Crystal, Symmetry, Functional, Mean electron mass [m_e]
HfSeHBr, R3m, vdW-DF2, 0.76